[PBEsol (partly with r2SCAN force constants) + T-matrix and Boltzmann transport] gallium arsenide GaAs, F_As center, charge state +2, off-center F, free-carrier scattering neglected, defect concentration 1×10²⁰ cm⁻³ (remark: the same calculation in r2SCAN missed its lab check on dopants that give free carriers; the defect's scattering is probably a little low): mean phonon-defect scattering rate τ⁻¹ at 0.5 THz from the force-constant perturbation VK alone = 0.26 ns⁻¹, mean phonon-defect scattering rate τ⁻¹ at 1 THz from the force-constant perturbation VK alone = 7.2 ns⁻¹, mean phonon-defect scattering rate τ⁻¹ at 1.5 THz from the force-constant perturbation VK alone = 96 ns⁻¹, mean phonon-defect scattering rate τ⁻¹ at 2 THz from the force-constant perturbation VK alone = 76 ns⁻¹, mean phonon-defect scattering rate τ⁻¹ at 3 THz from the force-constant perturbation VK alone = 70 ns⁻¹, mean phonon-defect scattering rate τ⁻¹ at 4 THz from the force-constant perturbation VK alone = 71 ns⁻¹
[PBEsol (partly with r2SCAN force constants) + T-matrix and Boltzmann transport] wurtzite ZnO (P63mc), Se on O's site, neutral, 1e20 defects/cm³ (remark: the same calculation in r2SCAN missed its lab check; the longest shear waves are probably too slow): mean phonon-defect scattering rate τ⁻¹ at 0.5 THz from the force-constant perturbation VK alone = 0.016 ns⁻¹, mean phonon-defect scattering rate τ⁻¹ at 1 THz from the force-constant perturbation VK alone = 0.33 ns⁻¹
[r2SCAN + T-matrix and Boltzmann transport] cubic BN (F-43m), H_i center, 1 × 10²⁰ cm⁻³ neutral defects, each with 1 unpaired spin (remark: this method missed its lab check; leaves out scattering by the defect's spin or reorientation): mean phonon-defect scattering rate τ⁻¹ at 3 THz from the force-constant perturbation VK alone = 0.043 ns⁻¹, mean phonon-defect scattering rate τ⁻¹ at 4 THz from the force-constant perturbation VK alone = 0.15 ns⁻¹, mean phonon-defect scattering rate τ⁻¹ at 6 THz from the force-constant perturbation VK alone = 0.93 ns⁻¹, mean phonon-defect scattering rate τ⁻¹ at 8 THz from the force-constant perturbation VK alone = 4.0 ns⁻¹, mean phonon-defect scattering rate τ⁻¹ at 12 THz from the force-constant perturbation VK alone = 79 ns⁻¹, mean phonon-defect scattering rate τ⁻¹ at 16 THz from the force-constant perturbation VK alone = 77 ns⁻¹
[HSE06 (partly with r2SCAN force constants) + T-matrix and Boltzmann transport] 3C-SiC (F-43m), Cu_C center, 1×10²⁰ cm⁻³ defects in the +3 charge state, Cu displaced on relaxation into an interstitial–vacancy-like pair, without phonon–carrier scattering (remark: the same calculation in r2SCAN missed its lab check on dopants that give free carriers; the defect's scattering is probably a little low; from a small supercell, whose images affect the defect strongly): mean phonon-defect scattering rate τ⁻¹ at 2 THz from the force-constant perturbation VK alone = 0.49 ns⁻¹, mean phonon-defect scattering rate τ⁻¹ at 3 THz from the force-constant perturbation VK alone = 3.6 ns⁻¹, mean phonon-defect scattering rate τ⁻¹ at 4 THz from the force-constant perturbation VK alone = 23 ns⁻¹, mean phonon-defect scattering rate τ⁻¹ at 6 THz from the force-constant perturbation VK alone = 230 ns⁻¹, mean phonon-defect scattering rate τ⁻¹ at 8 THz from the force-constant perturbation VK alone = 150 ns⁻¹, mean phonon-defect scattering rate τ⁻¹ at 12 THz from the force-constant perturbation VK alone = 130 ns⁻¹
[HSE06 (partly with r2SCAN force constants) + T-matrix and Boltzmann transport] rhombohedral zinc indium gallium oxide ZnInGaO4 (R3m), H_O center, ordered cell, site: O (nearest neighbors 1 Ga, 3 Zn), charge state: +1, defect conc.: 1e20 cm^-3, carrier scattering excluded (remark: the same calculation in r2SCAN missed its lab check on dopants that give free carriers; the defect's scattering is probably a little low; the real, disordered material conducts heat much less well): mean phonon-defect scattering rate τ⁻¹ at 0.5 THz from the force-constant perturbation VK alone = 0.014 ns⁻¹, mean phonon-defect scattering rate τ⁻¹ at 1 THz from the force-constant perturbation VK alone = 0.24 ns⁻¹, mean phonon-defect scattering rate τ⁻¹ at 1.5 THz from the force-constant perturbation VK alone = 1.6 ns⁻¹, mean phonon-defect scattering rate τ⁻¹ at 2 THz from the force-constant perturbation VK alone = 13 ns⁻¹, mean phonon-defect scattering rate τ⁻¹ at 3 THz from the force-constant perturbation VK alone = 64 ns⁻¹, mean phonon-defect scattering rate τ⁻¹ at 4 THz from the force-constant perturbation VK alone = 57 ns⁻¹
[HSE06 (partly with r2SCAN force constants) + T-matrix and Boltzmann transport] gallium phosphide GaP, Hf_Ga center, +1 charge state, 1 × 10²⁰ defects per cm³, excluding phonon scattering by free carriers (remark: the same calculation in r2SCAN missed its lab check on dopants that give free carriers; the defect's scattering is probably a little low; from a small supercell, whose images affect the defect strongly): mean phonon-defect scattering rate τ⁻¹ at 0.5 THz from the force-constant perturbation VK alone = 0.025 ns⁻¹, mean phonon-defect scattering rate τ⁻¹ at 1 THz from the force-constant perturbation VK alone = 0.45 ns⁻¹, mean phonon-defect scattering rate τ⁻¹ at 1.5 THz from the force-constant perturbation VK alone = 3.0 ns⁻¹, mean phonon-defect scattering rate τ⁻¹ at 2 THz from the force-constant perturbation VK alone = 14 ns⁻¹, mean phonon-defect scattering rate τ⁻¹ at 3 THz from the force-constant perturbation VK alone = 66 ns⁻¹
[HSE06 (partly with r2SCAN force constants) + T-matrix and Boltzmann transport] cubic diamond (C), Ga_C center, -1 charge state, 1 × 10²⁰ defects per cm³, excluding phonon scattering by free carriers (remark: the same calculation in r2SCAN missed its lab check on dopants that give free carriers): mean phonon-defect scattering rate τ⁻¹ at 4 THz from the force-constant perturbation VK alone = 0.097 ns⁻¹, mean phonon-defect scattering rate τ⁻¹ at 6 THz from the force-constant perturbation VK alone = 0.51 ns⁻¹, mean phonon-defect scattering rate τ⁻¹ at 8 THz from the force-constant perturbation VK alone = 1.8 ns⁻¹, mean phonon-defect scattering rate τ⁻¹ at 12 THz from the force-constant perturbation VK alone = 14 ns⁻¹, mean phonon-defect scattering rate τ⁻¹ at 16 THz from the force-constant perturbation VK alone = 120 ns⁻¹, mean phonon-defect scattering rate τ⁻¹ at 24 THz from the force-constant perturbation VK alone = 84 ns⁻¹
[r2SCAN + T-matrix and Boltzmann transport] wurtzite AlN (P63mc), Y on Al's site, neutral, 1e20 defects/cm³ (remark: this method missed its lab check): mean phonon-defect scattering rate τ⁻¹ at 2 THz from the force-constant perturbation VK alone = 0.72 ns⁻¹, mean phonon-defect scattering rate τ⁻¹ at 3 THz from the force-constant perturbation VK alone = 4.7 ns⁻¹, mean phonon-defect scattering rate τ⁻¹ at 4 THz from the force-constant perturbation VK alone = 24 ns⁻¹, mean phonon-defect scattering rate τ⁻¹ at 6 THz from the force-constant perturbation VK alone = 200 ns⁻¹, mean phonon-defect scattering rate τ⁻¹ at 8 THz from the force-constant perturbation VK alone = 88 ns⁻¹, mean phonon-defect scattering rate τ⁻¹ at 12 THz from the force-constant perturbation VK alone = 28 ns⁻¹
[r2SCAN + T-matrix and Boltzmann transport] gallium nitride GaN, Br_N center, +2 charge state, 1 × 10²⁰ defects per cm³, excluding phonon scattering by free carriers (remark: this method missed its lab check on dopants that give free carriers; the defect's scattering is probably a little low): mean phonon-defect scattering rate τ⁻¹ at 1 THz from the force-constant perturbation VK alone = 0.053 ns⁻¹, mean phonon-defect scattering rate τ⁻¹ at 1.5 THz from the force-constant perturbation VK alone = 0.31 ns⁻¹, mean phonon-defect scattering rate τ⁻¹ at 2 THz from the force-constant perturbation VK alone = 1.2 ns⁻¹, mean phonon-defect scattering rate τ⁻¹ at 3 THz from the force-constant perturbation VK alone = 50 ns⁻¹, mean phonon-defect scattering rate τ⁻¹ at 4 THz from the force-constant perturbation VK alone = 91 ns⁻¹, mean phonon-defect scattering rate τ⁻¹ at 6 THz from the force-constant perturbation VK alone = 79 ns⁻¹
[r2SCAN + T-matrix and Boltzmann transport] zinc-blende InP (F-43m), interstitial Mg, charge +2, no free-carrier scattering, 1e20 defects/cm³ (remark: this method missed its lab check on dopants that give free carriers; the defect's scattering is probably a little low): mean phonon-defect scattering rate τ⁻¹ at 0.5 THz from the force-constant perturbation VK alone = 0.014 ns⁻¹, mean phonon-defect scattering rate τ⁻¹ at 1 THz from the force-constant perturbation VK alone = 0.52 ns⁻¹, mean phonon-defect scattering rate τ⁻¹ at 1.5 THz from the force-constant perturbation VK alone = 11 ns⁻¹, mean phonon-defect scattering rate τ⁻¹ at 2 THz from the force-constant perturbation VK alone = 58 ns⁻¹, mean phonon-defect scattering rate τ⁻¹ at 3 THz from the force-constant perturbation VK alone = 81 ns⁻¹
[HSE06 (partly with r2SCAN force constants) + T-matrix and Boltzmann transport] indium arsenide InAs, Hf_In center, +1 charge state, 1 × 10²⁰ defects per cm³, excluding phonon scattering by free carriers (remark: the same calculation in r2SCAN missed its lab check on dopants that give free carriers; the defect's scattering is probably a little low): mean phonon-defect scattering rate τ⁻¹ at 0.5 THz from the force-constant perturbation VK alone = 0.089 ns⁻¹, mean phonon-defect scattering rate τ⁻¹ at 1 THz from the force-constant perturbation VK alone = 2.8 ns⁻¹, mean phonon-defect scattering rate τ⁻¹ at 1.5 THz from the force-constant perturbation VK alone = 27 ns⁻¹, mean phonon-defect scattering rate τ⁻¹ at 2 THz from the force-constant perturbation VK alone = 42 ns⁻¹
[PBEsol (partly with r2SCAN force constants) + T-matrix and Boltzmann transport] zinc-blende GeSi (F-43m), Mg on Si's site, ordered model, charge -2, no free-carrier scattering, 1e20 defects/cm³ (remark: the same calculation in r2SCAN missed its lab check on dopants that give free carriers; the change in the bonds probably reaches beyond the atoms calculated; the real, disordered material conducts heat much less well): mean phonon-defect scattering rate τ⁻¹ at 0.5 THz from the force-constant perturbation VK alone = 0.050 ns⁻¹, mean phonon-defect scattering rate τ⁻¹ at 1 THz from the force-constant perturbation VK alone = 0.97 ns⁻¹, mean phonon-defect scattering rate τ⁻¹ at 1.5 THz from the force-constant perturbation VK alone = 10 ns⁻¹, mean phonon-defect scattering rate τ⁻¹ at 2 THz from the force-constant perturbation VK alone = 180 ns⁻¹, mean phonon-defect scattering rate τ⁻¹ at 3 THz from the force-constant perturbation VK alone = 91 ns⁻¹, mean phonon-defect scattering rate τ⁻¹ at 4 THz from the force-constant perturbation VK alone = 73 ns⁻¹
[HSE06 (partly with r2SCAN force constants) + T-matrix and Boltzmann transport] beta-Ga2O3 (C2/m), C_O center, O site with CN = 3 (two neighbors are tetrahedral Ga), charge 0, C off-center after relaxation, defect density 1E20/cm3 (remark: the same calculation in r2SCAN missed its lab check): mean phonon-defect scattering rate τ⁻¹ at 1.5 THz from the force-constant perturbation VK alone = 1.1 ns⁻¹, mean phonon-defect scattering rate τ⁻¹ at 2 THz from the force-constant perturbation VK alone = 6.3 ns⁻¹, mean phonon-defect scattering rate τ⁻¹ at 3 THz from the force-constant perturbation VK alone = 16 ns⁻¹, mean phonon-defect scattering rate τ⁻¹ at 4 THz from the force-constant perturbation VK alone = 69 ns⁻¹, mean phonon-defect scattering rate τ⁻¹ at 6 THz from the force-constant perturbation VK alone = 82 ns⁻¹
[PBEsol (partly with r2SCAN force constants) + T-matrix and Boltzmann transport] rutile SnO2 (P42/mnm), C on Sn's site, neutral, C relaxed off the site, like an interstitial beside a vacancy, 1e20 defects/cm³ (remark: the same calculation in r2SCAN missed its lab check): mean phonon-defect scattering rate τ⁻¹ at 1.5 THz from the force-constant perturbation VK alone = 11 ns⁻¹, mean phonon-defect scattering rate τ⁻¹ at 2 THz from the force-constant perturbation VK alone = 57 ns⁻¹, mean phonon-defect scattering rate τ⁻¹ at 3 THz from the force-constant perturbation VK alone = 150 ns⁻¹, mean phonon-defect scattering rate τ⁻¹ at 4 THz from the force-constant perturbation VK alone = 170 ns⁻¹, mean phonon-defect scattering rate τ⁻¹ at 6 THz from the force-constant perturbation VK alone = 160 ns⁻¹, mean phonon-defect scattering rate τ⁻¹ at 8 THz from the force-constant perturbation VK alone = 140 ns⁻¹
[r2SCAN + T-matrix and Boltzmann transport] cubic In2O3, Fe_In center, S6-symmetric In site, charge +2, 3 unpaired electrons, no free-carrier scattering, 1e20 defects/cm³ (remark: this method missed its lab check on dopants that give free carriers; the defect's scattering is probably a little low; leaves out scattering by the defect's spin or reorientation; the change in the bonds probably reaches beyond the atoms calculated): mean phonon-defect scattering rate τ⁻¹ at 0.5 THz from the force-constant perturbation VK alone = 0.030 ns⁻¹, mean phonon-defect scattering rate τ⁻¹ at 1 THz from the force-constant perturbation VK alone = 0.43 ns⁻¹, mean phonon-defect scattering rate τ⁻¹ at 1.5 THz from the force-constant perturbation VK alone = 2.0 ns⁻¹, mean phonon-defect scattering rate τ⁻¹ at 2 THz from the force-constant perturbation VK alone = 6.7 ns⁻¹, mean phonon-defect scattering rate τ⁻¹ at 3 THz from the force-constant perturbation VK alone = 53 ns⁻¹, mean phonon-defect scattering rate τ⁻¹ at 4 THz from the force-constant perturbation VK alone = 82 ns⁻¹
[r2SCAN + T-matrix and Boltzmann transport] zinc-blende AlP (F-43m), Mo_Al center, defect charge +1, spin moment 2 μB, concentration 1·10²⁰ cm⁻³, neglecting scattering by free electrons and holes (remark: this method missed its lab check on dopants that give free carriers; the defect's scattering is probably a little low; leaves out scattering by the defect's spin or reorientation): mean phonon-defect scattering rate τ⁻¹ at 1 THz from the force-constant perturbation VK alone = 0.043 ns⁻¹, mean phonon-defect scattering rate τ⁻¹ at 1.5 THz from the force-constant perturbation VK alone = 0.24 ns⁻¹, mean phonon-defect scattering rate τ⁻¹ at 2 THz from the force-constant perturbation VK alone = 0.83 ns⁻¹, mean phonon-defect scattering rate τ⁻¹ at 3 THz from the force-constant perturbation VK alone = 5.3 ns⁻¹, mean phonon-defect scattering rate τ⁻¹ at 4 THz from the force-constant perturbation VK alone = 25 ns⁻¹, mean phonon-defect scattering rate τ⁻¹ at 6 THz from the force-constant perturbation VK alone = 39 ns⁻¹